Q: What does PBEsol give for LiSSeV (Cm, No. 8)?
A: The formation energy from the elements is -1.04 eV atom⁻¹.